{"formula": "Mn/Pt(111) (single adatom, 1.5% biaxial tensile strain)", "xc": "PBEsol", "distance to the closest Pt atom at the energetically most favorable site [Å]": 2.47, "Δz from the clean surface's topmost atom, at the most stable binding site [Å]": 1.81, "net atomic charge from Bader analysis at the most stable site [e]": 0.82, "abs(m_s) of the adatom from Hirshfeld partitioning, lowest-energy adsorption site [Bohr magnetons]": 4.30, "hcp-site energy referenced to the fcc site [eV]": -0.018}